Computed values

* the product complex of the gas-phase protolysis MoF6 + H2O2 → Mo(OOH)F5 + HF, singlet: ωB97X-D3(BJ) H–F distance (bond formed in the reaction) 0.95 Å, Mayer bond order (MBO) of the H–F bond created during the reaction 0.91
* one aluminum atom incorporated on the molybdenum sublattice of tetragonal MoSi2 at 3.1 Å below the silicon-terminated (112) face: BEEF-vdW on rescaled rev-vdW-DF2 geometries (remark: the same calculation in rev-vdW-DF2 missed its lab check on pure metals) substitution energy of Al for Mo relative to bulk Al and bulk Mo 2.58 eV, segregation energy relative to the equivalent site 5.0 Å below the surface (negative if this site is favored) -0.28 eV
* aqueous reaction HF + H16Ge10O2 (SMILES [OH][Ge]1([OH])[GeH]2[GeH2][GeH]3[GeH2][GeH]([GeH2]2)[GeH2][GeH]1[GeH2]3) → H17FGe10O2 (SMILES [OH][Ge]([OH])([F])[GeH]1[GeH2][GeH]2[GeH2][GeH2][GeH2][GeH]([GeH2]2)[GeH2]1), 1 molar in pure water, molecules treated as undissociated, explicit solvent omitted: ωB97M-V/C-PCM//B3LYP-D4 (remark: checked against only a few measurements) ΔG at 25 °C -2.7 kJ mol⁻¹
* bare NiAl(110), surface Ni atom (bonded to H, 6 Al and 4 Ni, and to B of the adsorbate; 0.1 Å below the adsorbate-free surface's top heavy atom) beside reacted B2H6 (split into B2H5 (on Al and Ni) and H (on Ni)), coverage 1.08 per nm²: r²SCAN on r²SCAN+rVV10 geometries (remark: other products may be lower) ground-state partial charge on Ni from Bader analysis -1.34 e, final-state Bader charge of Ni, including the core-hole charge -0.60 e
* low-density a-InGaZnO4 (ρ = 5.24 g/cm³), Zn atom (neighbours O at 1.96, 1.96 and 2.08 Å; nearest metal Zn at 2.89 Å; 1.95 Å from the defect) at an O vacancy holding one H (charge 0; as H on metal; the missing O was bonded to 1 Ga and 2 Zn; nearest metals Ga at 1.8 Å, Zn at 1.9 Å, Zn at 2.1 Å, Zn at 2.8 Å and Zn at 3.8 Å): LAK on r²SCAN geometries (remark: a learned potential made the glass; it may ionize in a larger cell; this form is never the stable one in HSE06) Ns↑ − Ns↓ in the atom's PAW sphere 0.056 electrons, atomic p spin population (PAW sphere) 0.043 electrons, local d spin magnetization in the PAW sphere 0.006 electrons
* the intermediate in the aqueous cleavage of the Ge-Ge bond of Ge(GeH3)(OH)2-GeH3 (a cluster model of germanium) by water (helped by H3PO4), 3 further explicit waters, etchant at 1 mol/L, direct path with no adduct; at this point: with the bond broken and a new group on the center: B3LYP-D4/C-PCM Ge-Ge bond distance (bond to the leaving group) 4.276 Å
* AlHMe2 adsorbed on β-Si3N4(0001) with 6.0 NH2 and 6.0 NH per nm², undissociated, 0.67 molecules/nm²: RPBE-D3//r²SCAN+rVV10 (remark: not checked against measurements; counts from the monomer, though the vapour can be largely dimers) adsorption energy (negative if bound) -1.51 eV
* aqueous conversion of [CoF(H2O)5]⁺ (octahedral, quartet) to [CoF(H2O)4]⁺ (trigonal bipyramidal, quartet), water in the balanced reaction taken as liquid: r²SCAN-D4/SMD//B3LYP-D4 with no outer waters (remark: not checked against measurements) standard Gibbs free energy change at 25 °C 17.4 kJ mol⁻¹
* EtSH/Cu(111) (clean surface), undissociated, 1.14 molecules/nm²: r²SCAN+rVV10 E_def(surface) 0.06 eV, adsorbate distortion energy 0.04 eV, adsorbate-surface interaction energy E_int at the adsorbed geometry -1.03 eV, non-local dispersion part of the adsorption energy -0.34 eV
* the gas-phase oxidative addition RhCl(CO)2 + NH3 → RhH(NH2)Cl(CO)2: ωB97X-D3(BJ) ΔS_rxn at 298 K and 1 bar -150.7 J/(mol K), ΣZPE(products) − ΣZPE(reactants) 1.9 kJ mol⁻¹
* (110) surface of MgF2, reaction MgH* + F* + SiH4(g) → MgH2* + SiH3F(g) at a top Mg atom (originally bonded to 5 F), surface unit cell of 1.58 nm²: HSE06-D3(BJ)//r²SCAN+rVV10 (remark: not checked against measurements; a state may be metastable) reaction energy of the ligand uptake step 1.38 eV
* clean wurtzite ZnO(10-10) surface, reaction MoO2Cl2 → MoO2Cl* + Cl* (dissociative adsorption), surface cell area 1.34 nm²: r²SCAN+rVV10 length of the newly formed Mo-O bond in the product 1.96 Å, length of the newly formed Cl-Zn bond in the product 2.33 Å